Calculated properties

Task: estimate the HSE06 at r2SCAN's lattice result for La_Hf-B_Si in hafnon (HfSiO4) (charge state -1, Cs symmetry).
Answer: average B–O bond length over 4 bonds to the defect B 1.468 Å